We ran RPBE on O at the (11-22)[1-100] symmetric tilt grain boundary in hcp Ru (one solute atom per 0.95 nm²) (remark: only its sign in r2SCAN was checked against measurements) and found that its Rice-Wang ΔW_sep per solute, most favorable free-surface site on either side of the fracture (< 0 embrittling) is -3.76 eV.

When Ir(557) [Fm-3m, No. 225] (stepped surface with (111) terraces, unreconstructed) is calculated with r2SCAN+rVV10 on rescaled PBEsol geometries (remark: not checked against measurements), the surface energy σ is 3.16 J m-2.

We ran transition-state theory on optB88-vdW//r2SCAN+rVV10 on the reaction O-H* + MoO2Cl2 → O-MoO2Cl* + HCl at a full inhibitor layer of pivalic acid (bound by tBuCOOH + OH* → C5H9O2* + H2O; 2.8 per nm²) on amorphous SiO2 with 4.1×10¹⁴ OH/cm² (supercell area 1.45 nm², p_gas = 10 Pa) (remark: not checked against measurements; one patch of a glass that a learned potential made; the slab has a lower form; with estimated vibrations) and found that its Arrhenius activation energy Ea with the adsorbed state as initial state, T = 400 °C is 0.71 eV, its common logarithm of the forward reaction rate coefficient (per second, from the adsorbed state) at 400 °C is 7.9, its log10 of the rate constant of the reverse reaction in s⁻¹ at 400 °C is 11.2 and its log10 of the reactive sticking coefficient at 400 °C is -4.4.

When an isolated 1.84 nm thick (100) slab of ScAl3 [Pm-3m, No. 221] (9-layer slab, Al-terminated on both sides) is calculated with RPBE on rescaled r2SCAN geometries, the density of states at the Fermi level is 0.265 states/(eV atom).

When the etch step *Re + *F → ReF(g) (the Re is an adatom, and takes F from the terrace) on Re(0001) at a terrace loading of 1.0 F/nm² (1.05 nm^2 surface supercell) is calculated with r2SCAN+rVV10 (remark: not checked against measurements; the open-shell product is less sure), the energy of reaction with the products at infinite separation is 6.16 eV and the ΔE_des of the gaseous product is 7.14 eV.

We ran harmonic transition-state theory on RPBE//rev-vdW-DF2 on the elementary step Rh(CH3)F5* + H* → RhF5* + CH4* on Rh(111) (remark: the saddle is only one stage's, and another may be higher; a much lower path may exist; DFT didn't follow the whole path) and found that its lg(kf/s⁻¹) at 200 °C, site-normalised, unit coverages is -3.3, its lg(kf/s⁻¹) at 300 °C, site-normalised, unit coverages is -0.5, its lg(kf/s⁻¹) at 400 °C, site-normalised, unit coverages is 1.5 and its log10 kb (s⁻¹ per site, unit coverages) at 300 °C is -4.4.

We ran LAK on r2SCAN geometries on an H atom (of a hydroxyl; nearest O at 1.005 and 1.70 Å; its O has Ga at 1.94 Å (which has 4 O), Zn at 2.00 Å (4 O), In at 2.34 Å (5 O)) at an O vacancy holding two H (charge +2; as one H on metal and a hydroxyl; the missing O was bonded to 2 In and 1 Zn; nearest metals In at 2.1 Å, In at 2.1 Å, Zn at 2.6 Å, Zn at 3.6 Å and Zn at 3.6 Å) in amorphous InGaZnO4 of low density (5.53 g/cm³) (remark: such values missed their lab check, which had only other elements; a learned potential made the glass) and found that its ²H quadrupole coupling constant C_Q is 0.180 MHz and its asymmetry parameter η of the electric field gradient tensor is 0.02.

We ran ωB97M-V//ωB97X-D3(BJ) on gaseous PbH (name: lead monohydride) and found that its change in cation energy upon geometry optimization from the neutral structure is 0.00 eV and its energy change of the anion on relaxation from the neutral geometry is -0.01 eV.

We ran r2SCAN+rVV10 on the reaction HfI4 → HfI3* + I* at a full inhibitor layer of acetylacetone (enol) (bound by Hacac → C5H7O2* + ½ H2; 2.7 per nm²), less one molecule per cell, on bare W(110) (1.48 nm² cell) (remark: not checked against measurements) and found that its apparent barrier (transition state vs. separated reactants) is -3.01 eV, its activation barrier from the adsorbed state is 0.70 eV, its inhibitor-induced shift in transition-state energy (inhibited minus uninhibited surface, each at its best site) is 2.18 eV and its adsorbed-product state energy with respect to the isolated reactants is -3.14 eV.

We ran ωB97M-V//ωB97X-D3(BJ) on the gas-phase dissociative ionization e⁻ + SnCl2(py) → SnCl(py)⁺ + Cl + 2 e⁻ (py: pyridine) (remark: not checked against measurements) and found that its 0 K thermochemical threshold energy is 9.85 eV.

We ran rev-vdW-DF2 on a bilayer of WSSe (S-W-Se from the bottom) on WSSe (Se-W-S from the bottom) in AbA BaB stacking (sites lettered from the bottom, anions in capitals) (remark: not checked against measurements) and found that its interlayer shear phonon frequency with the layers treated as rigid is 15.8 1/cm and its rigid-layer compressional mode frequency is 29.2 1/cm.

We ran ωB97M-V//ωB97X-D3(BJ) on the gas-phase dissociation SiHMe → SiMe + H (remark: not checked against measurements) and found that its bond dissociation energy at 0 K is 3.26 eV.

We ran transition-state theory on rev-vdW-DF2//r2SCAN+rVV10 on the reaction Hf(NMe2)4 → Hf(NMe2)3* + NMe2* (Hf(NMe2)4 = tetrakis(dimethylamido)hafnium) at a full inhibitor layer of aniline (bound by aniline + OH* → C6H6N* + H2O; 2.7 per nm²) on amorphous MoO3 with an OH density of 4.1 nm⁻², as a model of native Mo oxide (supercell area 1.46 nm², p_gas = 10 Pa) (remark: not checked against measurements; a structure isn't fully relaxed; from a constrained structure, not a true saddle; its electronic state is in doubt; one patch of a glass that a learned potential made; with estimated vibrations) and found that its common logarithm of the forward reaction rate coefficient (per second, from the adsorbed state) at 250 °C is 8.2.

When the aqueous cleavage of the Si-O bond of Si(OSiH3)(OH)F-OSiH3 (a cluster model of SiO2) by HF with H3O⁺ (3 further explicit waters, etchant at 1 mol/L, its parts already together, associative path) is calculated with r2SCAN-D4/SMD//B3LYP-D4 (remark: this method missed its lab check), the ΔG(separated reactants → reactant complex) at 25 °C is 28.1 kJ/mol, the Gibbs energy of activation for TS1 measured from the separated reactants (Si-F formation and H transfer, 25 °C) is 52.4 kJ/mol, the free energy of intermediate 1 (adduct) at 25 °C with respect to the separated reactants is 35.6 kJ/mol, the relative Gibbs energy of TS2 (hydrogen transfer, 25 °C, separated reactants as zero) is 37.4 kJ/mol, the free energy of intermediate 2 (an adduct) with respect to the isolated reactants at 25 °C is 33.9 kJ/mol and the Gibbs free energy of TS3 (Si-O bond cleavage) relative to the separated reactants at 25 °C is 43.8 kJ/mol.

When the gas-phase dissociative electron attachment e⁻ + YCl2(OEt) → YCl(OEt)⁻ + Cl is calculated with B2GP-PLYP-D3(BJ)//ωB97X-D3(BJ) (remark: not checked against measurements), the 0 K thermochemical threshold energy is 4.17 eV.

When the reaction Si-H* + RuCpEt(CO)2 → Si-RuEt(CO)2* + CpH (RuCpEt(CO)2 = dicarbonyl(cyclopentadienyl)(ethyl)ruthenium) on H-capped silicon (100)-(2×1) surface, one H on each atom of the dimers (simulation cell cross-section 1.18 nm²) is calculated with r2SCAN+rVV10 (remark: this method missed its lab check on barriers), the activation barrier from the adsorbed state is 1.85 eV and the apparent barrier (transition state vs. separated reactants) is 1.33 eV.

When the gas-phase dissociative electron attachment e⁻ + InMe(iBu) → InMe⁻ + iBu is calculated with B2GP-PLYP-D3(BJ)//ωB97X-D3(BJ) (remark: not checked against measurements), the 0 K thermochemical threshold energy is 0.81 eV.

We ran rev-vdW-DF2 on solid Ga(C2H6Se)Cl3 (C2H6Se has SMILES C[Se]C) (molecular crystal, space group Pbcm, 4 formula units per primitive cell) (remark: this method missed its lab check on differences between like compounds; probably too high, as the crystal has no thermal expansion or disorder) and found that its sublimation entropy ΔS_sub at 298 K and 1 bar is 207 J/(mol K).

We ran ωB97M-V//r2SCAN+rVV10 on the reaction OH* + FC6H4NH2 → C6H5FN* + H2O on amorphous HfO2 with 6.7×10¹⁴ OH/cm² (simulation cell cross-section 1.19 nm²) (remark: not checked against measurements; one patch of a glass that a learned potential made) and found that its adsorbed-product state energy with respect to the isolated reactants is -0.41 eV, its reaction energy from the separated reactants to the separated products is 0.50 eV, its E(separated products) − E(separated reactants), with the surface annealed is 0.19 eV and its energy required to desorb the gaseous product is 0.91 eV.

When the elementary step Ti(NH2)I3* + H* → Ti(NH2)I2* + HI* on N/Ti-terminated TiN(100) is calculated with harmonic transition-state theory on rev-vdW-DF2 (remark: this method missed its lab check on barriers; only an estimate, as no saddle converged), the lg(kf/s⁻¹) at 200 °C, site-normalised, unit coverages is -6.2, the lg(kf/s⁻¹) at 300 °C, site-normalised, unit coverages is -2.8, the lg(kf/s⁻¹) at 400 °C, site-normalised, unit coverages is -0.4 and the log10 kb (s⁻¹ per site, unit coverages) at 300 °C is 12.5.

We ran r2SCAN+rVV10 on the reaction Si-N + NH3 → Si-NH2 + H-N of one molecule with one Si-N bond in hydrogenated amorphous silicon carbonitride (a-SiCN:H, 39 at.% H, Si36N22C28H54 cell) (at one 1.72 Å bond taken as typical, where the attacked silicon bonds to 3 N and 1 C and the departing nitrogen to 1 H and 2 Si, making angles of 118° and 128° with the bond) (remark: this method missed its lab check on reaction energies; the glass is a bond-switching model; other bonds change too) and found that its reaction energy ΔE referenced to the isolated molecule and the bare glass, negative if favorable is 0.72 eV.

We ran hybrid DFT (HSE06) on Zn on Si's site in β-Si3N4 [P63/m] and found that its most positive stable charge is 0.00 e and its lowest stable charge state is -2 e.

When a single Ir atom on unsupported pristine trigonal-prismatic (1H) monolayer WSe2 at 4% equibiaxial tensile strain (as-landed position, N_sheet = 81 with PBC) is calculated with r2SCAN+rVV10, the absolute HOMO level on the vacuum scale, atom side is -5.06 eV and the lowest unoccupied molecular orbital (LUMO) energy with respect to the vacuum on the atom's side of the sheet is -4.63 eV.

We ran hybrid DFT (HSE06) on monoclinic (P21/c) Hf0.5Zr0.5O2 with S on 6.25% of the anion sites (fully relaxed, single Hf16Zr16O60S4 SQS) (remark: not checked against measurements) and found that its calculated E_gap (counting any defect levels) is 3.45 eV.

When the reaction O-H* + Hf(NO3)4 → O-Hf(NO3)3* + HNO3 on amorphous Ta2O5 with 4.7 OH per nm² (1.27 nm² cell) is calculated with r2SCAN+rVV10 (remark: this method missed its lab check on barriers; one patch of a glass that a learned potential made; the saddle may be that of another motion; the slab has a lower form), the activation barrier from the adsorbed state is 1.37 eV and the apparent barrier (transition state vs. separated reactants) is -1.12 eV.

When an O atom (bonded to 2 In and 1 Zn; 2.84 Å from the defect) at interstitial H (charge +1; as a hydroxyl; nearest metals Ga at 2.4 Å, Zn at 2.7 Å, Zn at 2.8 Å, Zn at 2.9 Å and Ga at 3.0 Å) in amorphous phase of In-Ga-Zn-O with 3:1:1 cation stoichiometry is calculated with DFT (r2SCAN) (remark: not checked against measurements; a learned potential made the glass; without the cell's charged background, about 0.2 eV higher per unit of positive charge; with the core hole its sign may differ), the initial-state O 1s core-level shift (CLS) from the mean O binding energy in the defect-free film is -0.02 eV and the initial-state O 1s core-level binding energy shift relative to the same atom in the defect-free structure is 0.32 eV.

We ran ωB97M-V//ωB97X-D3(BJ) on the gas-phase abstraction AlH(CH3)2 + CH3 → AlH(CH2)(CH3) + CH4 and found that its 298 K reaction enthalpy is -28.3 kJ/mol, its Gibbs free energy of the products relative to the reactants at 100 °C and 1 bar is -24.0 kJ/mol, its Gibbs free energy of the products relative to the reactants at 200 °C and 1 bar is -23.1 kJ/mol, its Gibbs free energy of the products relative to the reactants at 300 °C and 1 bar is -22.1 kJ/mol and its Gibbs free energy of the products relative to the reactants at 400 °C and 1 bar is -21.2 kJ/mol.

We ran r2SCAN on r2SCAN+rVV10 geometries on a C atom (bonded to 3 H and N; one of 2 alike) of intact adsorbed SiMe3(NMe2) on clean CoSi2(111) surface with Si–Co–Si trilayer termination (adsorption density 0.91 nm⁻²) and found that its ground-state partial charge on C from Bader analysis is 0.23 e, its Bader charge of C with the core hole (hole charge included) is -0.84 e and its extra electrons in the adsorbate's Bader volumes with the core hole relative to the ground state (overestimate of charge transfer) is 0.33.

We ran harmonic transition-state theory on RPBE//rev-vdW-DF2 on the elementary step Hf(CH3)2* → Hf(CH2)(CH3)* + H* at the Hf/N-terminated (100) surface of HfN (remark: the program warned about an electronic state; the barrier may be too low, as DFT didn't follow the whole path) and found that its log10 kf(200 °C) in s⁻¹ is 6.1, its log10 kf(300 °C) in s⁻¹ is 7.3, its log10 kf(400 °C) in s⁻¹ is 8.2 and its log10 kb (s⁻¹ per site, unit coverages) at 300 °C is 5.5.

We ran HSE06 + Boltzmann transport with a constant mean free path on OsHf [Pm-3m, No. 221] (r2SCAN-relaxed structure) (remark: the same calculation in r2SCAN missed its lab check) and found that its 295 K Hall concentration (unsigned, from the mean Hall coefficient) is 0.779 ×10²² cm⁻³ and its Hall mobility per nm of mean free path at 295 K is 2.21 cm²/Vs.

We ran harmonic transition-state theory on optB88-vdW//rev-vdW-DF2 on the reaction Mo(N(CH3)2)3N* → Mo(N(CH3)2)2N* + N(CH3)2* on Mo/N-terminated β-Mo2N(001) (remark: the same calculation in rev-vdW-DF2 missed its lab check on barriers) and found that its log10 kf(200 °C) in s⁻¹ is 6.5, its log10 kf(300 °C) in s⁻¹ is 7.7, its log10 kf(400 °C) in s⁻¹ is 8.5 and its log10 kb (s⁻¹ per site, unit coverages) at 300 °C is 6.6.

We ran scalar-relativistic r2SCAN on an isolated pair of neutral Ti and Re atoms (lowest electronic state found) and found that its energy of the HOMO with the atoms 0.3 Å apart is -4.88 eV, its energy of the HOMO with the atoms 0.35 Å apart is -4.04 eV, its energy of the HOMO with the atoms 0.4 Å apart is -4.85 eV, its energy of the HOMO with the atoms 0.45 Å apart is -2.53 eV, its energy of the HOMO with the atoms 0.5 Å apart is -2.38 eV and its energy of the HOMO with the atoms 0.6 Å apart is -1.97 eV.